First-principles data

yttrium cadmium germanide (Y2CdGe2) (P4/mbm, tetragonal); r2SCAN meta-GGA; ⟨ε_2^inter⟩ (800–2500 nm) 20
RhPdZnSn intermetallic (I-4m2, tetragonal); r2SCAN meta-GGA; rigidity modulus 38.1 GPa; tensile modulus 106 GPa; Poisson ratio (ν) 0.39; ρ 10.6 g/cm³; bulk modulus under hydrostatic loading 166 GPa; universal anisotropy index A^U 2.7
barium lead sulfide (BaPb4S5) (Immm, orthorhombic); r2SCAN shifted to the HSE06 gap+SOC; refractive index n (λ → ∞) 3.48; ε_∞ 12.1; 589 nm refractive index 4.29; long-wavelength birefringence 0.204; birefringence at 589 nm 0.497; direct absorption edge (α = 1 μm⁻¹) 1.09 eV
SrSc4Al5 (P4/mmm); r2SCAN meta-GGA; mean Sr Bader volume 20.2 Å3; mean Sc Bader volume 12.8 Å3; mean Al Bader volume 27.8 Å3
calcium aluminum phosphide (Ca3AlP3) (P21/c, monoclinic); r2SCAN meta-GGA; compression modulus 55 GPa
Ge2 Se4 V1 (R-3m, rhombohedral); r2SCAN+rVV10; magnitude of the V quadrupole coupling constant 5.22 MHz; V NQR frequency ν_NQR (highest line) 1.12 MHz
yttrium tantalum oxide (YTaO4) (P21/c, monoclinic); HSE06 hybrid DFT; calculated band gap E_g 4.30 eV; vs measured: YTaO4 (phase not stated): optical gap = 5.2 eV (luminescence excitation spectrum)
calcium zinc chromium nitride (Ca2ZnCrN4) (Pmn21, orthorhombic); r2SCAN meta-GGA; m_e* along a 0.74 mₑ; electron effective mass along the c axis 1.0 mₑ; electron effective mass along the b axis 6.2 mₑ
Rb1 Rh1 S1 Se1 (R3m, rhombohedral); r2SCAN meta-GGA; DOS effective mass m_d* of the conduction band 1.4 mₑ; effective density of states in the conduction band at 300 K 4.2e+19 per cm³; energy offset of the second conduction band from the first 0.94 eV; m_h* 1.3 mₑ; DOS effective mass m*_DOS (holes) 5.1 mₑ; N_V (300 K) 2.9e+20 per cm³
MgH2P2O7 (C2/c); r2SCAN shifted to the HSE06 gap; refractive index n (λ → ∞) 1.57; ε_∞ 2.48; 589 nm refractive index 1.58; long-wavelength birefringence 0.070; birefringence at 589 nm 0.072; V_d 92
Nd3Cu4Sn4 intermetallic (Immm, orthorhombic); r2SCAN meta-GGA; real part of the dielectric function at 633 nm 7.6; imaginary relative permittivity (2nk) at 633 nm 18
Au2CuAl (C2/m); r2SCAN meta-GGA; mean atomic volume 15.1 A^3/atom